DFT results

HSE06 run on Sc2CuAgSe4 (space group Cm) finished: mean bond length at the Cu site for 5-fold coordination = 2.609 Å, mean bond length at the Ag site for 5-fold coordination = 2.668 Å